crystal  case  method  remark  result
amorphous Si3N4 with 4.3 NH2 and 4.3 NH per nm²  reaction iPrOH → OiPr* + H* (by O-H scission, opening one of the surface's Si-N bonds; iPrOH = isopropanol), 1.16 nm² cell  r²SCAN+rVV10  this method missed its lab check on barriers; its edge-sharing tetrahedra may be unusually reactive; one patch of a glass that a learned potential made; the slab has a lower form  activation barrier from the adsorbed state 1.32 eV; apparent activation energy relative to the separated reactants 0.41 eV
vacant O site near the boundary between non-crystalline SiO2 and non-crystalline InGaZnO4  1.3 Å into the amorphous InGaZnO4 from interface 1, total charge +1, reaction: H in the O vacancy → the vacancy + H on a nearby anion  r²SCAN + harmonic transition-state theory  one path at one site in one model; only H's modes are counted; no tunnelling; not checked against measurements  factor by which the forward reaction is faster with hydrogen than with deuterium at 125 °C 2.0; factor by which the forward reaction is faster with hydrogen than with deuterium at 400 °C 1.6